Calculated properties

r²SCAN predicts that AgAl$_{2}$AuLa$_{8}$ in I4/mmm, #139 (remark: doubtful: the cell and its end members may not have kept one structure) has an excess enthalpy over a mechanical mixture of P4/mmm La$_{4}$AgAl and P4/mmm La$_{4}$AuAl of -8.592 meV per atom.